DFT results

- clean monoclinic HfO2(-111), ordered monolayer of the carboxylic acid C19H38O2 (R-COOH → RCOO* + H*, R = octadecyl, H* on a surface anion), Γ = 2.29 molecules nm⁻², 1/cell: rev-vdW-DF2 (remark: this kind of calculation missed its lab check) adlayer thickness from the outermost atom of the uncoated surface to that of the adsorbates, disregarding hydrogen 10.6 angstrom
- tetragonal germanium(IV) oxide, substitutional yttrium on the germanium site (Y_Ge), lowest-energy structure taken separately for each charge: DD-r2SCAN (remark: not checked against measurements) relaxation volume in charge state -1 with the Fermi level at the valence band maximum 16.4 Å^3, ΔV_rel (q = -1, E_F = E_C) 8.0 Å^3, sensitivity of the defect formation energy to biaxial tensile strain in the (001) plane, charge state -1, electron chemical potential at the VBM -298 meV/%, formation energy strain slope, uniaxial tension ∥ [100], q = -1, E_F − E_VBM = 0 -78 meV/%
- monoclinic HfO2 (P21/c) alloyed with Al and V at 6.25% and 6.25% of the metal sites, respectively, zero stress, one Hf28Al2V2O64 special quasirandom structure (SQS): DFT-PBEsol (remark: not checked against measurements) shortest lattice parameter of the pseudocubic cell 5.063 angstrom, second-longest pseudocubic lattice parameter 5.107 angstrom, longest edge of the pseudocubic cell 5.289 angstrom
- amorphous In-Ga-Zn oxide (In:Ga:Zn = 5:1:3), O atom (bonded to 3 In and 1 Zn; 2.56 Å from the defect) at an O vacancy holding one H (charge -1; as H on metal; the missing O was bonded to 2 In, 1 Ga and 1 Zn; nearest metals In at 1.8 Å, In at 1.9 Å, In at 2.7 Å, In at 3.3 Å and Ga at 3.6 Å): DFT (r2SCAN) (remark: such values missed their lab check; a learned potential made the glass; it may ionize in a larger cell; metals trap two of the electrons, and in HSE06 such forms are almost never as stable as charge +1) C_Q (e²qQ/h) of ¹⁷O -1.52 MHz, asymmetry parameter η of the electric field gradient tensor 0.89
- CH2F2_ads on rhodium (111): r2SCAN+rVV10//rev-vdW-DF2 (remark: the same calculation in rev-vdW-DF2 missed its lab check; the slab's lower magnetic state isn't used) adsorbate binding energy (negative = attractive) -0.34 eV, formation energy relative to HF(g), CH4(g) and H2(g) 1.48 eV
- α-quartz SiO2 (space group P3221), Ge on Si's site next to interstitial O, charge -1, spin 1/2, about C1 symmetry, nucleus: Ge with 5 O at 1.76 to 1.91 Å, part of the defect, 1.91 Å from the atom with the most spin: PBEsol on HSE06 geometries ⁷³Ge quadrupolar coupling constant -17.3 MHz, spin density integrated over the atom's Voronoi cell -0.009 electrons
- titanium disilicide (space group No. 63), titanium vacancy defect (Vac_Ti): DFT-PBEsol (remark: the same calculation in r2SCAN missed its lab check on diffusion in compounds; a lower path may exist) a-axis diffusion barrier 4.02 eV, Q_a (E_f + E_m), stoichiometric crystal at 300 °C 5.07 eV, b-axis migration barrier 6.83 eV, Q_b (formation plus migration), stoichiometric composition at 300 °C 7.88 eV, migration barrier along c 4.10 eV, activation enthalpy for diffusion parallel to c, ΔH_f + ΔH_m, at stoichiometry and 300 °C 5.15 eV
- reaction RuO(EtCp)* → RuO* + (EtCp)* on Ru(0001): rev-vdW-DF2 (remark: this method puts whole depositions too far uphill) reaction energy with each species adsorbed separately -0.11 eV
- hcp Ru(0001) / 1 atomic plane of hcp Ti(0001) / hcp Ru(0001) junction, stacking sequence from the bottom, 16:13:16 surface-cell match, coherency strain at most 1.5%, relative azimuthal rotation of close-packed rows between neighbours 14° then 14°: RPBE (remark: the same calculation in r2SCAN missed its lab check; an idealized interface) work of adhesion W_ad at the Ti/upper Ru interface 4.43 J/m²
- InP:Te (F-43m, [Te] = 1.2×10²¹ cm⁻³, 6.25% of the P sublattice), neutral dopants in a periodic supercell, lattice constants fixed at the undoped r2SCAN+rVV10 values, without SOC: TASK on r2SCAN geometries (remark: the same calculation in HSE06 missed its lab check; the sampled k-points may miss some valleys) optical band gap widening (undoped host, same electron concentration, jellium background) 0.937 eV, m*_e,opt of the undoped host at matched carrier density with jellium compensation 0.308 m0, unscreened ω_p of the jellium-compensated pristine host at equal electron concentration 2.34 eV
- intermediate in the aqueous cleavage of the Ge-O bond of Ge(OH)3-OGe(OH)3 (a cluster model of GeO2) by water (helped by NH3), 3 further explicit waters, etchant at 1 mol/L, associative path; at this point: adduct: ωB97M-V/SMD//B3LYP-D4 Wiberg bond index of the Ge–O bond to the leaving group 0.53, central Ge atomic charge (IAO) 1.71 e, charge of the departing O atom in the intrinsic atomic orbital basis -0.95 e
- homogeneous gas reaction in which Co(CH2CHCH2)(CO)2 oxidatively adds H2 to afford CoH2(CH2CHCH2)(CO)2: ωB97M-V//ωB97X-D3(BJ) (remark: this method missed its lab check on activation energies) 298 K enthalpy of the transition structure for elementary step 2 of 2 on the singlet PES relative to infinitely separated reactants 22.8 kJ mol⁻¹
- gas-phase reaction BH2(NH2) → BH + NH3: transition-state theory on r2SCAN-D4//PBE0-D3(BJ) (remark: not checked against measurements; the saddle lies below the separated products; the program warned about an electronic state) log10 of the high-pressure-limit unimolecular rate constant k∞ in s⁻¹ at 200 °C -39.4, log10 of the high-pressure-limit unimolecular rate constant k∞ in s⁻¹ at 300 °C -29.5, log10 of the high-pressure-limit unimolecular rate constant k∞ in s⁻¹ at 400 °C -22.6
- wurtzite-type AlN with magnesium substituted on 25% and vanadium on 12.5% of the cation sites, zero stress, one Al30Mg12V6N48 special quasirandom structure (SQS): r2SCAN+rVV10 mean q_B(Al) 2.49 e, mean q_B(V) 2.00 e, mean q_B(Mg) 1.69 e, mean q_B(N) -2.23 e
- decomposition of adsorbed HCOOH to adsorbed HCO and adsorbed OH on the Mo(110) surface: harmonic transition-state theory on optB88-vdW//rev-vdW-DF2 (remark: the same calculation in rev-vdW-DF2 missed its lab check on barriers) log10 k_fwd (s⁻¹) at 200 °C 11.3, log10 k_fwd (s⁻¹) at 300 °C 11.7, log10 k_fwd (s⁻¹) at 400 °C 12.0, log₁₀(k_−1/s⁻¹), reverse step, per site with θ = 1 for each reacting adsorbate, T = 300 °C -2.2, log₁₀ of the surface reaction probability per collision from the gas phase at 300 °C 0.0
- interstitial hydrogen in amorphous indium gallium zinc oxide (In:Ga:Zn = 3:1:1), q = -1, hydroxyl site: O coordinated by Zn (2.12 Å), In (2.20 Å), In (2.27 Å), next O 1.91 Å away from H: DFT (r2SCAN) (remark: a learned potential made the glass; this method's wavenumbers just missed their lab check) O-H stretching vibration wavenumber without anharmonic correction 3338 1/cm, O-H bond length 0.985 angstrom, Q_B(H) 0.60 e
- am-In2O3, In atom (neighbours O at 2.11, 2.12, 2.17, 2.20, 2.25 and 2.54 Å; nearest metal In at 3.21 Å; 2.58 Å from the defect) at interstitial H (charge +1; as a hydroxyl; nearest metals In at 2.6 Å, In at 2.6 Å, In at 2.6 Å, In at 3.1 Å and In at 3.5 Å): HSE06 ΔSCF on r2SCAN geometries (remark: not checked against measurements; a learned potential made the glass; without the cell's charged background, about 0.2 eV higher per unit of positive charge) ΔE_B(In 3d) with respect to the pristine-film In average 0.34 eV
- YPdTl (space group P-62m), r2SCAN structure: LAK + Boltzmann transport with a constant mean free path (remark: not checked against measurements) transverse orbital magnetoresistance Δρ/ρ at Bλ = 100 T nm (averaged over three axes) 3.3 %, transverse orbital magnetoresistance Δρ/ρ at Bλ = 1000 T nm (averaged over three axes) 62 %, longitudinal Lorentz-force magnetoresistance Δρ/ρ_0 (three-axis mean, B × mean free path = 100 T nm) 1.2 %, longitudinal Lorentz-force magnetoresistance Δρ/ρ_0 (three-axis mean, B × mean free path = 1000 T nm) 18 %
- aluminium (space group No. 225), intrinsic stacking fault (ISF) on (111), ε_xx = ε_yy = −2%, with x and y in the plane: DFT (r2SCAN) (remark: rough) excess volume per unit fault area, ΔV/A 0.05 angstrom
- yttrium-doped Hf0.5Zr0.5O2 in the polar Pca2_1 phase, Y on 12.5% of cation sites with compensating V_O on 3.12% of O sites, (001) thin film under 0% biaxial strain, one quasirandom Hf14Zr14Y4O62 supercell: r2SCAN+rVV10 (remark: not checked against measurements) unit-cell edge length a 5.255 angstrom, cell parameter b 5.079 angstrom, c-axis lattice constant 5.127 angstrom
- gas-phase reaction CoCp(CO)(PEt3) → CoCp(CO) + PEt3: a collision-limit estimate on PBE0-D3(BJ) (remark: not checked against measurements) log₁₀ of the upper-bound high-pressure-limit rate coefficient in s⁻¹ at 200 °C 5.2, log₁₀ of the upper-bound high-pressure-limit rate coefficient in s⁻¹ at 300 °C 8.0, log₁₀ of the upper-bound high-pressure-limit rate coefficient in s⁻¹ at 400 °C 9.8
- wurtzite-type GaN with zinc substituted on 16.7% and hafnium on 16.7% of the cation sites, (0001) thin film under +2% biaxial strain, one quasirandom Ga32Zn8Hf8N48 supercell: r2SCAN+rVV10 (remark: not checked against measurements) static dielectric constant in the c-plane, strain-clamped 11.30, low-frequency dielectric constant for E ∥ c, clamped cell 15.09
- W (110), bare, reaction Ta(NMe2)5 → Ta(NMe2)4* + NMe2* (Ta(NMe2)5 = pentakis(dimethylamido)tantalum) at a full inhibitor layer of (dimethylamino)trimethylsilane (bound by SiMe3(NMe2) → SiC5H14N* + ½ H2; 2.0 per nm²), 1.48 nm² supercell, gas pressure 10 Pa: transition-state theory on rev-vdW-DF2//r2SCAN+rVV10 (remark: not checked against measurements; a product has no bond to the surface, and might desorb; the inhibitors move aside, over an unknown barrier; with estimated vibrations) base-10 logarithm of the per-site net rate in s⁻¹ at 150 °C, assuming no competing reactions -34.4, base-10 logarithm of the per-site net rate in s⁻¹ at 250 °C, assuming no competing reactions -29.1, base-10 logarithm of the per-site net rate in s⁻¹ at 350 °C, assuming no competing reactions -25.4
- dissociation of MoOI4* into MoI4* and O* on Si-terminated hexagonal MoSi2(10-11): harmonic transition-state theory on RPBE//rev-vdW-DF2 (remark: the surface itself rearranges; the saddle has no imaginary mode on a rigid slab; further bonds break past the saddle) log₁₀(k_−1/s⁻¹), reverse step, per site with θ = 1 for each reacting adsorbate, T = 300 °C 4.9
- ZrO2 in the polar orthorhombic Pca2₁ phase with La on 6.25% of the cation sublattice, layered by filling adjacent cation planes ⊥ b in turn, and charge-compensating vacancies on 1.56% of O sites, zero stress, Zr30La2O63 supercell, homogeneous switching via Pbcm with O atoms crossing the cation planes: HSE06 on r2SCAN+rVV10 geometries (remark: not checked against measurements) switching barrier E_b 162.6 meV per formula unit
- a-TiO2 (4.1 OH/nm²) after the reaction O-H* + Ru(tmm)(CO)3 → O-Ru(CO)3(tmm·H)*, reaction Ru(CO)3(tmm·H)* + H2 → RuH(CO)3* + tmm·H2, 1.46 nm² supercell: rev-vdW-DF2//r2SCAN+rVV10 (remark: not checked against measurements; one patch of a glass that a learned potential made) activation energy from the adsorbed state 1.30 eV, transition-state energy relative to the separated reactants 1.25 eV, energy of the adsorbed products relative to the separated reactants -0.61 eV, overall energy change of reaction from isolated reactants to isolated products 0.90 eV, annealed-surface reaction energy, separated reactants to separated products 0.34 eV, desorption energy of the gaseous by-product 1.51 eV
- amorphous Ga2O3, O atom (bonded to 3 Ga; 3.77 Å from the defect) at interstitial H (charge -1; as H on metal; nearest metals Ga at 1.6 Å, Ga at 2.3 Å, Ga at 2.6 Å, Ga at 2.7 Å and Ga at 3.1 Å): LAK on r2SCAN geometries (remark: such values missed their lab check; a learned potential made the glass; usually not the lowest form at this charge; includes a lasting rearrangement of the glass) C_Q (e²qQ/h) of ¹⁷O 5.16 MHz
- bare (111)-oriented copper surface, ordered monolayer of the phosphonic acid C10H6F17O3P (R-PO(OH)2 → RPO3* + H2, R = 1H,1H,2H,2H-perfluorodecyl), Γ = 2.6 molecules nm⁻², 1/cell: optB88-vdW on rev-vdW-DF2 geometries (remark: not checked against measurements) grafting energy per molecule from the vapour onto the ungrafted surface (favourable when negative) -1.63 eV
- wurtzite GaN (space group P63mc), Al on Ga's site next to a vacancy of Ga, charge 0, spin 3/2, about Cs symmetry, nucleus: Al with 4 N at 1.87 to 1.91 Å, part of the defect, 4.7 Å from the atom with the most spin: DD-PBE0 on HSE06 geometries (remark: the isotropic part lacks core polarization) isotropic hyperfine parameter a for ²⁷Al -7.14 MHz, ²⁷Al anisotropic hyperfine constant b (A∥ = a + 2b) 0.38 MHz
- O-vacancy defect in low-density a-InGaZnO4 (5.24 g cm⁻³), number of atoms: 168, sample index: 8, Fermi level: CBM, reference: ½O2: HISS (remark: a learned potential made the glass; not checked against measurements) min. E_f over sites (charge state +2) 3.59 eV
- hydroxyl-covered (0001) face of alpha-Al2O3 bearing 15.3 bridged OH groups per square nanometre, surface Al atom (bonded to 5 O; 1.4 Å below the adsorbate-free surface's top heavy atom) beside intact adsorbed AlMe, adsorbate coverage of 0.73 per nm²: PBEsol ΔSCF on r2SCAN+rVV10 geometries (remark: its lab check passed, but had no case like this; at best metastable, as a reacted form is lower; a bond of the surface opens) ΔE_B(Al 2p3/2) relative to the substrate line 0.40 eV
- amorphous In-Ga oxide (In:Ga = 3:1), O atom (bonded to 4 In; 2.71 Å from the defect) at interstitial H (charge -1; as a hydroxyl; nearest metals In at 2.6 Å, In at 2.6 Å, In at 2.6 Å, In at 2.8 Å and In at 3.1 Å): HSE06 on r2SCAN geometries (remark: such values missed their lab check; a learned potential made the glass; it may ionize in a larger cell; metals trap two of the electrons, and in HSE06 such forms are almost never as stable as charge +1; includes a lasting rearrangement of the glass; the sign means little, as η is near 1) C_Q (e²qQ/h) of ¹⁷O 2.94 MHz